Computed values

Q: What does DFT (r2SCAN) give for the (310) surface of Cu3TaTe4 (P-43m) (remark: may be polar)?
A: The surface energy γ is 0.55 J/m².

Task: estimate the DFT (r2SCAN) result for the (111) surface of Mg4ThTi5O16 (Cm).
Answer: surface energy γ 0.93 J/m²

Q: What does r²SCAN+rVV10 give for La3N2(10-12) surface (P-3m1)?
A: The surface energy γ is 0.81 J/m².

Task: estimate the r²SCAN+rVV10 result for SrGeTeO6(10-12) surface (P312) (remark: may be polar).
Answer: surface energy γ 1.23 J/m²

Task: estimate the r²SCAN+rVV10 result for As2TeSe2(100) surface (C2/m).
Answer: surface energy γ 0.21 J/m²

Q: What does DFT (r2SCAN) give for La7LuAg8O16(123) surface (P-1)?
A: The surface energy γ is 0.58 J/m².

Task: estimate the DFT (r2SCAN) result for Ta4Ni9Cu3(010) surface (Pmm2) (spin-unpolarized).
Answer: surface energy γ 2.69 J/m²

Q: What does DFT (r2SCAN) give for β-barium tetraborate(101) surface?
A: The surface energy γ is 0.64 J/m².

Q: What does r²SCAN+rVV10 give for GaZr3N4(110) surface (Pm-3m)?
A: The surface energy γ is 1.23 J/m².

Task: estimate the DFT (r2SCAN) result for the (001) surface of Hf3Ni2Si3 (Cmcm) (no spin).
Answer: surface energy γ 2.28 J/m²

Q: What does r²SCAN+rVV10 give for ordered CdSnSb0.5As1.5(010) surface (C2)?
A: The surface energy γ is 0.68 J/m².

Q: What does r²SCAN+rVV10 give for Mg3Al2Se6(11-20) surface (R3)?
A: The surface energy γ is 0.54 J/m².

Task: estimate the DFT (r2SCAN) result for CaY2Ga6(11-21) surface (P6/mmm).
Answer: surface energy γ 1.02 J/m²

Q: What does DFT (r2SCAN) give for the (112) surface of La2ZnO4 (P42/ncm)?
A: The surface energy γ is 0.98 J/m².

Task: estimate the DFT (r2SCAN) result for the (20-1) surface of Ag2In2TeS3 (C2).
Answer: surface energy γ 0.35 J/m²

Q: What does r²SCAN+rVV10 give for CdSe2O5(10-1) surface (C2/c)?
A: The surface energy γ is 0.37 J/m².

Task: estimate the r²SCAN+rVV10 result for the (01-12) surface of BiScO3 (R3c).
Answer: surface energy γ 0.92 J/m²

Task: estimate the DFT (r2SCAN) result for Mn4Fe3Al2(20-1) surface (P-1).
Answer: surface energy γ 1.88 J/m²

Task: estimate the DFT (r2SCAN) result for Sc4Ir3Zn(314) surface (I4/mmm).
Answer: surface energy γ 1.83 J/m²

Q: What does r²SCAN+rVV10 give for the (01-12) surface of eta-Hf3N2 (R-3m)?
A: The surface energy γ is 2.77 J/m².

Q: What does DFT (r2SCAN) give for MoNiP(11-21) surface (P-62m) (spin-unpolarized)?
A: The surface energy γ is 1.86 J/m².

Q: What does DFT (r2SCAN) give for the (001) surface of SrAg2SiS4 (I222)?
A: The surface energy γ is 0.41 J/m².

Q: What does r²SCAN+rVV10 give for Sc3GeN2(10-12) surface (P63/mmc)?
A: The surface energy γ is 1.98 J/m².

Q: What does DFT (r2SCAN) give for Ir2Pd(001) surface (Immm)?
A: The surface energy γ is 2.25 J/m².